Calculated properties

compound	space group	system	theory	static dielectric constant
Mg2CdSe2Te	Cmc21	-2% uniaxial strain along [100]	DFT (r2SCAN)	8.0
monoclinic MgSnP2O8	#12	-1.5% biaxial strain in the (100) plane	DFT (r2SCAN)	7.3
hexagonal CsLiTe	#187	-	DFT (PBEsol)	8.0
tetragonal Ca2SeF2	#139	-	DFT (PBEsol)	15.5
rhombohedral NaGeCl3	#161	+2.25% biaxial strain in the (0001) plane	DFT (PBEsol)	6.9
orthorhombic K2NaH2F	#63	-	DFT (r2SCAN)	33.7
orthorhombic KLiCu2Br4	#23	-	DFT (r2SCAN)	6.8
tetragonal BaMgHfSe4	#125	-	DFT (r2SCAN)	7.4
triclinic Na2LiInBr2Cl4	#1	+1.6% uniaxial strain along [100]	DFT (PBEsol)	6.8
rhombohedral aluminum carbide	-	+1.8% shear strain between [0001] and [11-20]	DFT (PBEsol)	17.3
rhombohedral FrBe2BO3F2	#155	-	DFT (PBEsol)	5.5
tetragonal BeNaAgSiSe4	#82	-0.8% uniaxial strain along [110]	DFT (r2SCAN)	8.8